Relaxed structures from a DFT study of vanadium (V, which isn't a vacancy) on Al's site in Ga3AlP4 (P-43m)

They can include metastable forms and reference structures, such as a clean host or a free molecule. Learned potentials proposed many of the starting structures, and made any amorphous part.

A periodic cell (Al5Ga18P24V, charge +2), relaxed in r2SCAN:
48
Lattice="-5.4595 -5.4595 5.4595 -5.4595 5.4595 5.4595 -5.4595 0 -10.9189" pbc="T T T"
P -6.829 1.381 -6.812
Ga -8.159 -2.704 -5.5
Al -5.464 0.001 -5.444
Ga -8.176 2.72 -5.405
P -9.587 -4.109 -4.125
P -6.827 -1.376 -4.089
P -9.549 1.352 -4.092
Ga -2.754 -0.036 -2.75
Ga -10.958 -2.703 -2.708
Ga -8.181 -0.014 -2.722
Ga -10.855 2.724 -2.715
Ga -5.461 2.715 -2.725
P -6.83 -4.09 -1.376
P -9.545 -1.378 -1.369
P -4.111 -1.359 -1.365
P -12.271 1.381 -1.377
P -6.828 1.36 -1.367
P -9.551 4.108 -1.352
Ga -8.19 -2.745 -0.001
Al -10.905 0.001 -0.009
Al -5.476 0 0.008
Ga -8.19 2.712 -0.002
P -1.324 -1.324 1.326
P -6.83 4.107 1.349
P -9.55 -4.091 1.372
P -12.268 -1.359 1.364
P -6.835 -1.38 1.368
P -9.55 1.36 1.365
P -4.111 1.381 1.376
Ga -5.419 -2.703 2.704
Ga -13.626 -0.035 2.746
Ga -8.199 -0.015 2.72
Ga -2.747 0.056 2.748
Ga -10.919 2.715 2.72
Ga -5.524 2.725 2.711
P -6.792 -4.111 4.125
P -9.555 -1.375 4.088
P -4.084 -1.356 4.085
P -6.83 1.352 4.088
Al -10.918 0.001 5.442
Ga -8.204 2.719 5.402
V -5.464 -5.441 5.463
Ga -8.222 -2.704 5.496
Al -5.461 0.008 5.458
P -6.838 -1.354 6.832
P -9.551 1.378 6.812
Ga -8.171 0.057 8.167
P -9.603 -1.317 9.596

A periodic cell (Al5Ga18P24V, atomic moments summing to 1.8 μB), relaxed in r2SCAN:
48
Lattice="-5.4595 -5.4595 5.4595 -5.4595 5.4595 5.4595 -5.4595 0 -10.9189" pbc="T T T"
P -6.824 1.369 -6.829
Ga -8.183 -2.719 -5.466
Al -5.46 0.006 -5.463
Ga -8.186 2.725 -5.457
P -9.545 -4.079 -4.085
P -6.82 -1.36 -4.097
P -9.551 1.364 -4.092
Ga -10.922 -2.718 -2.726
Ga -5.459 -2.729 -2.732
Ga -8.186 -0.001 -2.731
Ga -2.737 -0.003 -2.737
Ga -10.914 2.726 -2.727
Ga -5.461 2.731 -2.731
P -6.825 -4.089 -1.365
P -9.552 -1.358 -1.361
P -4.099 -1.363 -1.365
P -12.285 1.367 -1.365
P -6.823 1.367 -1.367
P -9.554 4.096 -1.362
Ga -8.19 -2.73 -0.002
Al -10.921 0.005 0.001
Al -5.459 0.007 -0.001
Ga -8.189 2.73 -0.001
P -9.556 -4.089 1.362
P -12.282 -1.363 1.365
P -6.826 -1.359 1.358
P -9.555 1.367 1.364
P -4.093 1.369 1.365
P -6.827 4.097 1.361
Ga -5.456 -2.718 2.722
Ga -13.644 -0.003 2.735
Ga -8.192 -0.001 2.726
Ga -2.736 0.002 2.734
Ga -5.467 2.727 2.724
P -6.834 -4.08 4.081
P -9.56 -1.358 4.092
P -4.098 -1.358 4.098
P -6.829 1.364 4.09
P -4.09 4.088 4.09
V -5.462 -5.449 5.461
Ga -8.198 -2.719 5.459
Al -10.923 0.005 5.46
Al -5.463 0.008 5.46
Ga -8.194 2.724 5.455
P -6.826 -1.36 6.822
P -9.558 1.367 6.826
P -6.833 4.085 6.83
Ga -8.186 0.004 8.182

A periodic cell (Al5Ga18P24V, charge -2, atomic moments summing to 2.7 μB), relaxed in r2SCAN:
48
Lattice="-5.4595 -5.4595 5.4595 -5.4595 5.4595 5.4595 -5.4595 0 -10.9189" pbc="T T T"
P -6.834 1.352 -6.843
Al -5.465 0.013 -5.483
Ga -8.196 2.752 -5.499
Ga -8.201 -2.759 -5.433
P -9.518 -4.125 -4.069
P -6.818 -1.342 -4.103
P -9.561 1.39 -4.101
Ga -2.744 0.026 -2.758
Ga -10.888 -2.765 -2.748
Ga -5.464 -2.707 -2.722
Ga -13.628 -0.051 -2.738
Ga -8.195 0.023 -2.746
Ga -10.959 2.74 -2.724
P -4.089 -1.354 -1.371
P -14.999 -1.337 -1.377
P -9.558 -1.34 -1.369
P -12.292 1.34 -1.355
P -6.819 1.378 -1.375
P -9.551 4.094 -1.367
P -6.803 -4.071 -1.33
Ga -8.188 -2.692 -0.002
Al -10.927 0.001 0.01
Al -5.455 0.01 -0.011
V -0.023 0.008 0.009
Ga -8.191 2.734 -0.001
P -9.574 -4.07 1.327
P -12.291 -1.359 1.371
P -1.395 -1.365 1.396
P -6.822 -1.333 1.36
P -4.09 1.35 1.358
P -9.563 1.376 1.371
P -6.828 4.092 1.365
Ga -5.484 -2.755 2.733
Ga -10.914 -2.71 2.719
Ga -8.183 0.025 2.74
Ga -2.752 -0.046 2.738
Ga -5.421 2.75 2.734
Ga -13.633 0.026 2.751
P -6.852 -4.113 4.046
P -4.118 -1.392 4.117
P -9.557 -1.344 4.099
P -6.82 1.388 4.102
Ga -8.175 -2.759 5.427
Al -10.915 0.009 5.482
Al -5.46 -0.007 5.459
Ga -8.193 2.745 5.495
P -6.798 -1.395 6.799
P -9.546 1.345 6.843

A periodic cell (Al5Ga18P24V, charge -4, atomic moments summing to 2.8 μB), relaxed in r2SCAN:
48
Lattice="-5.4595 -5.4595 5.4595 -5.4595 5.4595 5.4595 -5.4595 0 -10.9189" pbc="T T T"
P -6.81 1.33 -6.858
P -9.556 4.09 -6.819
Al -5.455 0.014 -5.486
Ga -8.188 2.726 -5.515
Ga -8.207 -2.736 -5.426
P -9.54 -4.096 -4.084
P -12.267 -1.374 -4.109
P -6.806 -1.329 -4.096
P -9.56 1.378 -4.101
Ga -10.883 -2.742 -2.748
Ga -5.465 -2.716 -2.718
Ga -13.656 -0.069 -2.708
Ga -8.195 0.032 -2.74
Ga -2.72 0.037 -2.729
Ga -10.97 2.737 -2.734
P -4.082 -1.369 -1.363
P -9.559 -1.326 -1.352
P -6.811 1.378 -1.365
P -9.552 4.088 -1.372
P -6.814 -4.066 -1.327
P -12.304 1.34 -1.344
Ga -8.191 -2.693 0.001
Al -10.943 0.004 0.011
Al -5.441 0.003 -0.01
Ga -8.192 2.723 -0.001
P -9.571 -4.068 1.332
P -4.075 1.34 1.339
P -12.297 -1.371 1.363
P -6.821 -1.326 1.354
P -9.575 1.381 1.367
P -6.827 4.087 1.368
Ga -10.919 -2.719 2.718
Ga -5.493 -2.742 2.746
Ga -2.722 -0.068 2.703
Ga -13.656 0.04 2.723
Ga -8.187 0.034 2.736
Ga -5.41 2.735 2.729
P -6.839 -4.096 4.081
P -4.112 -1.372 4.108
P -9.577 -1.327 4.092
P -6.819 1.377 4.098
Ga -8.173 -2.732 5.42
V -5.46 -5.444 5.458
Al -10.926 0.015 5.487
Al -5.46 -0.017 5.459
Ga -8.189 2.726 5.51
P -6.824 4.092 6.815
P -9.566 1.331 6.856

A periodic cell (Al5Ga18P24V, charge -3, atomic moments summing to 3.1 μB), relaxed in r2SCAN:
48
Lattice="-5.4595 -5.4595 5.4595 -5.4595 5.4595 5.4595 -5.4595 0 -10.9189" pbc="T T T"
P -6.809 1.332 -6.857
Al -5.447 0.014 -5.481
Ga -8.192 2.715 -5.512
Ga -8.209 -2.738 -5.425
P -9.545 -4.088 -4.084
P -6.806 -1.327 -4.096
P -9.562 1.374 -4.099
Ga -10.884 -2.743 -2.746
Ga -5.461 -2.7 -2.717
Ga -13.662 -0.062 -2.706
Ga -8.192 0.025 -2.736
Ga -2.718 0.037 -2.725
Ga -10.97 2.727 -2.733
P -4.077 -1.365 -1.361
P -9.561 -1.321 -1.351
P -6.81 1.381 -1.371
P -9.553 4.091 -1.376
P -6.818 -4.067 -1.337
P -12.308 1.343 -1.342
Ga -8.19 -2.681 0
Al -10.941 0.007 0.016
Al -5.443 0.006 -0.016
Ga -8.191 2.737 -0.002
P -9.562 -4.067 1.337
P -4.073 1.34 1.339
P -12.304 -1.365 1.36
P -6.819 -1.322 1.353
P -9.571 1.382 1.368
P -6.827 4.09 1.373
Ga -10.92 -2.702 2.715
Ga -5.495 -2.744 2.747
Ga -2.716 -0.063 2.701
Ga -13.659 0.039 2.72
Ga -8.189 0.027 2.733
Ga -5.412 2.722 2.728
P -6.838 -4.089 4.084
P -4.107 -1.379 4.104
P -9.576 -1.325 4.094
P -6.82 1.372 4.099
P -4.095 4.07 4.095
Ga -8.174 -2.736 5.421
V -5.457 -5.451 5.455
Al -10.934 0.015 5.482
Al -5.461 -0.019 5.459
Ga -8.187 2.717 5.51
P -6.812 -1.381 6.813
P -6.822 4.077 6.815
P -9.57 1.335 6.857

A periodic cell (Al5Ga18P24V, charge -1, atomic moments summing to 2.4 μB), relaxed in r2SCAN:
48
Lattice="-5.4595 -5.4595 5.4595 -5.4595 5.4595 5.4595 -5.4595 0 -10.9189" pbc="T T T"
P -9.579 -1.37 -6.798
P -6.813 1.363 -6.834
Al -5.452 0.008 -5.466
Ga -8.176 2.74 -5.488
Ga -8.198 -2.739 -5.445
P -9.57 -4.108 -4.127
P -6.82 -1.348 -4.102
P -9.553 1.388 -4.101
Ga -10.896 -2.744 -2.755
Ga -5.462 -2.713 -2.731
Ga -8.191 0.016 -2.739
Ga -2.719 0.032 -2.718
Ga -10.936 2.736 -2.719
P -6.824 -4.082 -1.364
P -14.945 -1.357 -1.43
P -9.554 -1.35 -1.369
P -4.097 -1.355 -1.368
P -12.286 1.361 -1.36
P -6.821 1.375 -1.368
P -9.547 4.104 -1.37
Ga -8.189 -2.71 -0.003
Al -10.923 0.003 0.001
Al -5.459 0.007 -0.001
Ga -8.191 2.738 -0.002
P -9.552 -4.081 1.36
P -12.284 -1.358 1.368
P -1.459 -1.385 1.449
P -6.825 -1.35 1.363
P -9.559 1.373 1.364
P -4.096 1.367 1.359
P -6.834 4.102 1.366
Ga -10.916 -2.714 2.726
Ga -5.478 -2.741 2.745
Ga -13.659 0.032 2.713
Ga -8.187 0.015 2.734
Ga -5.442 2.745 2.723
Ga -2.772 0.002 2.768
P -6.798 -4.109 4.114
P -9.555 -1.352 4.097
P -6.825 1.387 4.098
Ga -8.174 -2.743 5.438
Al -10.928 0.004 5.462
Al -5.461 0.008 5.46
Ga -8.212 2.731 5.48
V -5.476 5.33 5.477
P -6.801 -1.372 6.797
P -9.568 1.356 6.831
Ga -8.153 -0.004 8.152

A periodic cell (Al5Ga18P24V, charge +1, atomic moments summing to 1 μB), relaxed in r2SCAN:
48
Lattice="-5.4595 -5.4595 5.4595 -5.4595 5.4595 5.4595 -5.4595 0 -10.9189" pbc="T T T"
P -6.817 1.371 -6.82
Ga -8.165 -2.702 -5.486
Al -5.453 0.004 -5.451
Ga -8.18 2.716 -5.433
P -9.574 -4.071 -4.118
P -6.819 -1.363 -4.095
P -9.548 1.355 -4.09
Ga -10.939 -2.704 -2.713
Ga -8.182 -0.009 -2.724
Ga -2.736 -0.022 -2.735
Ga -10.889 2.719 -2.722
Ga -5.462 2.724 -2.725
P -6.833 -4.088 -1.379
P -9.548 -1.365 -1.36
P -4.104 -1.364 -1.365
P -12.281 1.371 -1.367
P -6.826 1.364 -1.366
P -9.554 4.098 -1.361
Ga -8.189 -2.737 -0.001
Al -10.915 0.002 -0.002
Al -5.466 0.003 0.001
Ga -8.19 2.724 -0.002
P -9.546 -4.088 1.375
P -12.277 -1.365 1.363
P -6.829 -1.367 1.359
P -9.553 1.363 1.363
P -4.101 1.374 1.366
P -6.827 4.099 1.357
Ga -5.439 -2.706 2.709
Ga -13.644 -0.022 2.731
Ga -8.197 -0.009 2.721
Ga -2.73 0.034 2.731
Ga -10.917 2.724 2.72
Ga -5.492 2.722 2.719
P -6.805 -4.072 4.117
P -9.561 -1.362 4.091
P -4.084 -1.354 4.082
P -6.831 1.354 4.087
P -4.129 4.089 4.127
Al -10.928 0.004 5.449
Ga -8.2 2.715 5.429
V -5.465 -5.443 5.465
Ga -8.214 -2.703 5.482
Al -5.46 0.009 5.459
P -6.837 -1.351 6.835
P -9.562 1.369 6.819
P -6.8 4.083 6.797
Ga -8.19 0.034 8.185

A periodic cell (Al11Ga36P48V, charge +2), relaxed in r2SCAN:
96
Lattice="5.4595 10.9189 5.4595 5.4595 5.4595 -10.9189 -5.4595 10.9189 -5.4595" pbc="T T T"
Ga 0.048 13.638 -13.626
P 1.366 15.024 -12.269
Ga 2.715 8.214 -10.875
Al 0.007 10.933 -10.911
Ga 2.742 13.65 -10.909
Al 0.004 16.385 -10.9
Ga 2.73 19.109 -10.915
P 4.097 9.574 -9.555
P 1.364 12.297 -9.551
P -1.369 15.023 -9.552
P 1.367 17.753 -9.554
P 4.091 20.48 -9.553
P 4.09 15.028 -9.549
Ga 2.711 5.517 -8.169
Ga -0.004 8.209 -8.181
Ga 5.418 8.215 -8.17
Ga 2.728 10.939 -8.181
Ga -2.707 10.978 -8.211
Ga 0.008 13.671 -8.191
Ga 5.45 13.652 -8.199
Ga 2.727 16.389 -8.185
Ga 5.453 19.11 -8.189
Ga 2.73 21.842 -8.193
P 4.101 6.83 -6.81
P 6.833 9.549 -6.835
P 1.368 9.564 -6.83
P -1.349 12.29 -6.82
P 4.099 12.297 -6.823
P 1.368 15.025 -6.817
P 6.813 15.027 -6.826
P 4.093 17.755 -6.822
P 1.367 20.48 -6.83
P 6.832 20.465 -6.826
P 4.096 23.215 -6.833
Ga 2.738 2.75 -5.465
Al 0.011 5.473 -5.455
Ga 2.729 8.211 -5.453
Al 0.02 10.926 -5.456
Al 5.459 10.924 -5.471
Ga 8.174 13.643 -5.504
Ga -2.708 13.674 -5.502
Ga 2.729 13.654 -5.456
Al -0.01 16.383 -5.461
Al 5.441 16.383 -5.46
Ga 2.719 19.11 -5.465
Ga -2.706 8.179 -5.414
P 1.369 6.838 -4.097
P -1.349 9.564 -4.095
P 4.104 9.566 -4.093
P -4.141 12.254 -4.143
P 1.366 12.294 -4.094
P 6.839 12.299 -4.105
P -1.375 15.009 -4.087
P 4.091 15.021 -4.093
P 9.59 15.055 -4.118
P 1.356 17.758 -4.082
P 6.809 17.751 -4.1
P 4.075 20.479 -4.091
Ga 0.047 2.755 -2.745
Ga -2.717 5.463 -2.719
Ga 2.739 5.479 -2.733
Ga 0.011 8.191 -2.718
Ga 5.463 8.194 -2.731
Ga -2.708 10.887 -2.71
Ga 2.735 10.929 -2.734
Ga 0.005 13.649 -2.731
Ga 5.454 13.65 -2.741
Ga 2.727 16.383 -2.73
Ga -0.044 19.102 -2.746
P 1.367 4.115 -1.363
P -1.361 6.831 -1.362
P 4.098 6.838 -1.362
P 1.371 9.569 -1.37
P -1.37 12.294 -1.372
P 4.098 12.294 -1.368
P 1.366 15.02 -1.37
P 6.829 15.018 -1.386
P -1.36 17.738 -1.361
P 4.087 17.755 -1.364
P 1.341 20.516 -1.331
Al 0.005 5.478 0.004
Ga 2.721 8.192 -0.009
Al 0 10.916 -0.001
Al 5.46 10.924 -0.02
Ga 2.73 13.651 -0.008
Al 0.001 16.365 0
V 0.005 21.825 0.004
P 6.82 12.291 1.348
P 1.367 6.837 1.365
P 4.095 9.568 1.352
P 1.372 12.297 1.37
P 4.095 15.005 1.371
P 1.364 17.734 1.362
Ga 2.721 5.464 2.72
Ga 2.709 10.89 2.709
P 4.151 12.241 4.148

A periodic cell (Al11Ga36P48V, atomic moments summing to 1.8 μB), relaxed in r2SCAN:
96
Lattice="5.4595 10.9189 5.4595 5.4595 5.4595 -10.9189 -5.4595 10.9189 -5.4595" pbc="T T T"
Ga -0.002 13.644 -13.644
P 1.366 15.017 -12.291
Ga 2.733 8.188 -10.919
Al 0.003 10.919 -10.918
Ga 2.73 13.65 -10.923
Al 0.002 16.372 -10.918
Ga 2.729 19.106 -10.921
P 4.095 9.555 -9.554
P 1.365 12.287 -9.558
P -1.367 15.014 -9.553
P 4.093 15.015 -9.556
P 1.362 17.744 -9.557
P 4.096 20.472 -9.557
Ga 2.723 5.467 -8.186
Ga 0 8.191 -8.191
Ga 5.458 8.186 -8.188
Ga -2.725 10.925 -8.195
Ga 2.731 10.921 -8.191
Ga -0.001 13.646 -8.189
Ga 5.461 13.651 -8.189
Ga 2.73 16.38 -8.189
Ga 5.461 19.107 -8.187
Ga 2.733 21.84 -8.192
P 4.098 6.821 -6.82
P 1.368 9.555 -6.827
P 6.822 9.556 -6.827
P -1.362 12.283 -6.821
P 4.098 12.284 -6.825
P 1.365 15.013 -6.827
P 6.827 15.018 -6.828
P 4.097 17.743 -6.821
P 1.366 20.477 -6.828
P 6.826 20.473 -6.822
P 4.093 23.2 -6.817
Ga 2.728 2.731 -5.46
Al 0.001 5.46 -5.457
Ga -2.725 8.186 -5.462
Ga 2.73 8.186 -5.459
Al 0.002 10.915 -5.459
Al 5.458 10.915 -5.46
Ga -2.729 13.649 -5.461
Ga 2.731 13.647 -5.46
Ga 8.186 13.646 -5.46
Al 0.001 16.375 -5.462
Al 5.461 16.375 -5.459
Ga 2.73 19.11 -5.46
P 1.362 6.826 -4.094
P -1.369 9.558 -4.095
P 4.093 9.555 -4.095
P -4.1 12.286 -4.101
P 1.363 12.284 -4.097
P 6.819 12.283 -4.098
P -1.366 15.016 -4.096
P 4.092 15.017 -4.094
P 9.542 15.007 -4.082
P 1.364 17.741 -4.1
P 6.82 17.747 -4.1
P 4.096 20.476 -4.098
Ga 2.728 5.46 -2.728
Ga -0.003 8.191 -2.73
Ga 5.459 8.188 -2.729
Ga -2.728 10.926 -2.73
Ga 2.731 10.92 -2.728
Ga -0.001 13.647 -2.73
Ga 5.46 13.65 -2.73
Ga 2.729 16.38 -2.726
Ga 0.001 19.104 -2.733
P 1.363 4.094 -1.367
P -1.363 6.823 -1.365
P 4.095 6.824 -1.363
P 1.364 9.555 -1.366
P -1.361 12.283 -1.362
P 4.1 12.284 -1.363
P 1.364 15.012 -1.364
P 6.822 15.018 -1.364
P -1.362 17.744 -1.363
P 4.102 17.742 -1.366
P 1.376 20.469 -1.377
Al 0.001 5.457 0
Ga 2.731 8.19 0.001
Al 0.001 10.917 0.001
Al 5.46 10.915 0.002
Ga 2.732 13.646 0.002
Al 0.003 16.378 0.002
V 0.003 21.811 0.005
P 1.363 6.825 1.363
P 4.093 9.557 1.368
P 1.362 12.284 1.361
P 6.821 12.285 1.361
P 4.097 15.014 1.365
P 1.365 17.747 1.363
Ga 2.731 5.461 2.731
Ga 2.731 10.927 2.73
Ga 5.459 13.645 2.73
Ga 2.729 16.378 2.728
P 4.105 12.277 4.105

A periodic cell (Al11Ga36P48V, charge -1, atomic moments summing to 2.3 μB), relaxed in r2SCAN:
96
Lattice="5.4595 10.9189 5.4595 5.4595 5.4595 -10.9189 -5.4595 10.9189 -5.4595" pbc="T T T"
P 1.366 15.008 -12.287
Ga 2.725 13.643 -10.924
Al -0.002 16.366 -10.925
Ga 2.732 19.104 -10.921
P 4.098 9.542 -9.554
P 1.363 12.279 -9.553
P -1.367 15.007 -9.552
P 4.093 15.007 -9.556
P 1.362 17.738 -9.559
P 4.089 20.476 -9.554
Ga 5.489 8.161 -8.204
Ga 2.734 10.908 -8.192
Ga -0.005 13.637 -8.183
Ga 5.466 13.646 -8.186
Ga 2.731 16.376 -8.19
Ga 8.169 16.384 -8.207
Ga 0.001 19.101 -8.187
Ga 5.456 19.104 -8.194
Ga 2.727 21.836 -8.181
Ga 5.444 24.563 -8.188
P 9.468 17.814 -6.906
P 4.099 6.816 -6.831
P 1.366 9.547 -6.827
P 6.826 9.552 -6.828
P -1.369 12.275 -6.821
P 4.097 12.278 -6.826
P 1.365 15.01 -6.825
P 6.833 15.007 -6.824
P 4.1 17.735 -6.822
P 1.364 20.466 -6.82
P 6.806 20.484 -6.83
P 4.087 23.193 -6.808
Ga 2.737 8.177 -5.466
Al -0.005 10.907 -5.46
Al 5.462 10.908 -5.461
Ga 2.731 13.641 -5.459
Al 0 16.369 -5.456
Al 5.469 16.368 -5.459
Ga 2.734 19.099 -5.455
Ga 8.172 19.118 -5.47
Al 5.45 21.834 -5.457
Ga 2.722 24.552 -5.452
Ga -2.744 13.62 -5.431
Ga 8.21 13.656 -5.428
P 1.367 6.819 -4.097
P -1.365 9.548 -4.092
P 4.094 9.55 -4.094
P -4.092 12.241 -4.093
P 1.36 12.278 -4.097
P 6.819 12.274 -4.099
P -1.367 15.011 -4.096
P 4.099 15.004 -4.096
P 9.589 15.008 -4.091
P 1.363 17.736 -4.099
P 6.833 17.733 -4.099
P 4.101 20.466 -4.096
Ga 2.726 5.449 -2.724
Ga -0.003 8.182 -2.732
Ga -2.731 10.927 -2.731
Ga 2.73 10.917 -2.727
Ga -0.002 13.646 -2.727
Ga 5.465 13.639 -2.725
Ga 8.209 16.344 -2.742
Ga -2.717 16.379 -2.719
Ga 2.738 16.376 -2.733
Ga 0.031 19.116 -2.705
Ga 5.467 19.093 -2.738
Ga 2.719 21.803 -2.71
P 1.365 4.082 -1.361
P -1.364 6.813 -1.363
P 4.095 6.818 -1.362
P 1.365 9.548 -1.366
P -1.358 12.281 -1.359
P 4.098 12.277 -1.359
P 1.366 15.017 -1.371
P 6.824 15.006 -1.358
P -1.359 17.749 -1.359
P 4.111 17.734 -1.373
P 1.372 20.467 -1.327
Al 0.001 5.446 0.001
Ga 2.734 8.185 0.009
Al -0.008 10.915 -0.008
Al 5.459 10.908 0.012
Ga 2.726 13.646 -0.003
Al 0.002 16.379 0.002
Al 5.463 16.375 -0.011
Ga 2.734 19.103 -0.014
P 1.343 12.282 1.342
P 4.092 15.024 1.347
P 1.366 6.814 1.367
P 4.096 9.547 1.376
P 6.822 12.273 1.374
P 1.362 17.747 1.361
Ga 5.448 13.656 2.715
Ga 2.721 16.378 2.72
V 5.391 10.979 5.388

A periodic cell (Al11Ga36P48V, charge +1, atomic moments summing to 1 μB), relaxed in r2SCAN:
96
Lattice="5.4595 10.9189 5.4595 5.4595 5.4595 -10.9189 -5.4595 10.9189 -5.4595" pbc="T T T"
Ga 0.02 13.638 -13.633
P 1.364 15.02 -12.279
Ga 2.723 8.202 -10.897
Al 0.002 10.924 -10.91
Ga 2.735 13.651 -10.915
Al 0.002 16.379 -10.91
Ga 2.728 19.109 -10.918
P 4.094 9.566 -9.553
P 1.363 12.292 -9.553
P -1.369 15.017 -9.554
P 4.092 15.023 -9.552
P 1.364 17.749 -9.557
P 4.091 20.477 -9.554
Ga 2.725 5.494 -8.182
Ga -0.004 8.194 -8.184
Ga 5.44 8.204 -8.179
Ga 2.728 10.929 -8.185
Ga -2.722 10.955 -8.193
Ga 0.002 13.657 -8.189
Ga 5.456 13.652 -8.194
Ga 2.728 16.385 -8.187
Ga 5.455 19.109 -8.189
Ga 2.727 21.84 -8.191
P 4.1 6.828 -6.817
P 1.365 9.558 -6.829
P 6.827 9.555 -6.83
P -1.356 12.288 -6.818
P 4.097 12.291 -6.823
P 1.367 15.019 -6.823
P 6.819 15.022 -6.825
P 4.095 17.749 -6.821
P 1.366 20.476 -6.827
P 6.826 20.469 -6.824
P 4.095 23.202 -6.824
Ga 2.735 2.735 -5.463
Al 0.011 5.463 -5.457
Ga 2.729 8.198 -5.457
Al 0.01 10.92 -5.457
Al 5.456 10.918 -5.465
Ga 8.178 13.64 -5.481
Ga -2.719 13.665 -5.479
Ga 2.729 13.651 -5.458
Al -0.005 16.378 -5.463
Al 5.45 16.379 -5.459
Ga 2.722 19.107 -5.46
Ga -2.713 8.179 -5.439
P 1.366 6.833 -4.097
P -1.359 9.56 -4.096
P 4.096 9.559 -4.094
P -4.127 12.295 -4.129
P 1.363 12.29 -4.096
P 6.826 12.286 -4.103
P -1.369 15.015 -4.092
P 4.093 15.017 -4.094
P 9.57 15.011 -4.108
P 1.358 17.746 -4.093
P 6.815 17.747 -4.1
P 4.078 20.476 -4.086
Ga 0.023 2.742 -2.736
Ga -2.724 5.462 -2.724
Ga 2.734 5.47 -2.732
Ga 0.004 8.191 -2.724
Ga 5.461 8.191 -2.73
Ga -2.728 10.905 -2.728
Ga 2.732 10.925 -2.732
Ga 0.001 13.65 -2.731
Ga 5.458 13.647 -2.737
Ga 2.729 16.38 -2.731
Ga -0.021 19.1 -2.74
P 1.367 4.107 -1.366
P -1.362 6.828 -1.362
P 4.096 6.831 -1.363
P 1.367 9.564 -1.368
P -1.372 12.289 -1.373
P 4.098 12.289 -1.365
P 1.365 15.018 -1.368
P 6.832 15.015 -1.381
P -1.363 17.738 -1.364
P 4.096 17.742 -1.364
P 1.353 20.47 -1.348
Al 0.003 5.468 0.003
Ga 2.726 8.192 -0.004
Al 0 10.917 0
Al 5.46 10.919 -0.009
Ga 2.73 13.649 -0.005
Al 0.001 16.37 0.001
V 0.009 21.812 0.008
P 1.365 6.832 1.364
P 4.095 9.562 1.36
P 1.373 12.291 1.372
P 6.82 12.287 1.356
P 4.096 15.009 1.366
P 1.364 17.739 1.364
Ga 2.725 5.462 2.725
Ga 2.728 10.905 2.728
P 4.139 12.277 4.14

A periodic cell (Al5Ga18P24V, charge +2), relaxed in HSE06:
48
Lattice="-5.4595 -5.4595 5.4595 -5.4595 5.4595 5.4595 -5.4595 0 -10.9189" pbc="T T T"
Ga -8.201 0.059 -8.171
P -6.827 1.38 -6.805
Ga -8.166 -2.707 -5.506
Al -5.466 0.001 -5.434
Ga -8.18 2.727 -5.405
P -9.598 -4.126 -4.134
P -6.835 -1.381 -4.091
P -9.551 1.352 -4.095
Ga -10.961 -2.707 -2.711
Ga -8.18 -0.009 -2.723
Ga -2.755 -0.045 -2.748
Ga -10.855 2.727 -2.719
Ga -5.467 2.721 -2.722
P -6.829 -4.091 -1.384
P -9.541 -1.383 -1.375
P -4.117 -1.355 -1.357
P -12.274 1.379 -1.381
P -6.828 1.361 -1.36
P -9.559 4.111 -1.349
Ga -8.19 -2.75 -0.002
Al -10.9 0 -0.019
Al -5.482 0 0.016
Ga -8.188 2.723 -0.001
P -1.316 -1.313 1.317
P -6.82 4.113 1.349
P -9.551 -4.09 1.381
P -12.264 -1.354 1.354
P -6.838 -1.384 1.374
P -9.55 1.36 1.355
P -4.11 1.379 1.377
Ga -5.419 -2.707 2.708
Ga -13.626 -0.045 2.745
Ga -8.2 -0.009 2.72
Ga -10.914 2.718 2.717
Ga -5.523 2.727 2.714
P -6.782 -4.129 4.135
P -9.546 -1.38 4.089
P -4.085 -1.354 4.082
P -6.827 1.352 4.091
Al -10.914 0.001 5.433
Ga -8.2 2.725 5.4
V -5.465 -5.442 5.466
Ga -8.214 -2.707 5.502
Al -5.459 0.008 5.457
P -6.834 -1.35 6.832
P -9.552 1.379 6.808
Ga -8.177 0.057 8.166
P -9.615 -1.304 9.608

A periodic cell (Al5Ga18P24V, charge +1, net moment 1 μB), relaxed in HSE06:
48
Lattice="-5.4595 -5.4595 5.4595 -5.4595 5.4595 5.4595 -5.4595 0 -10.9189" pbc="T T T"
P -6.817 1.371 -6.82
Ga -8.165 -2.702 -5.486
Al -5.453 0.004 -5.451
Ga -8.18 2.716 -5.433
P -9.574 -4.071 -4.118
P -6.819 -1.363 -4.095
P -9.548 1.355 -4.09
Ga -10.939 -2.704 -2.713
Ga -8.182 -0.009 -2.724
Ga -2.736 -0.022 -2.735
Ga -10.889 2.719 -2.722
Ga -5.462 2.724 -2.725
P -6.833 -4.088 -1.379
P -9.548 -1.365 -1.36
P -4.104 -1.364 -1.365
P -12.281 1.371 -1.367
P -6.826 1.364 -1.366
P -9.554 4.098 -1.361
Ga -8.189 -2.737 -0.001
Al -10.915 0.002 -0.002
Al -5.466 0.003 0.001
Ga -8.19 2.724 -0.002
P -9.546 -4.088 1.375
P -12.277 -1.365 1.363
P -6.829 -1.367 1.359
P -9.553 1.363 1.363
P -4.101 1.374 1.366
P -6.827 4.099 1.357
Ga -5.439 -2.706 2.709
Ga -13.644 -0.022 2.731
Ga -8.197 -0.009 2.721
Ga -2.73 0.034 2.731
Ga -10.917 2.724 2.72
Ga -5.492 2.722 2.719
P -6.805 -4.072 4.117
P -9.561 -1.362 4.091
P -4.084 -1.354 4.082
P -6.831 1.354 4.087
P -4.129 4.089 4.127
Al -10.928 0.004 5.449
Ga -8.2 2.715 5.429
V -5.465 -5.443 5.465
Ga -8.214 -2.703 5.482
Al -5.46 0.009 5.459
P -6.837 -1.351 6.835
P -9.562 1.369 6.819
P -6.8 4.083 6.797
Ga -8.19 0.034 8.185
